Calculated properties

## Cs2Cu3ZrF12 in R-3m
DFT-HSE06 results
net magnetization: 0.06 μB/atom